First-principles data

[PBEsol] In₄Sb₃I₃ [P2/m, No. 10], -2.25% (001) biaxial strain: longest distance from I to its first shell of neighbours = 3.193 Å, strain normal to the (001) plane = 1.320 %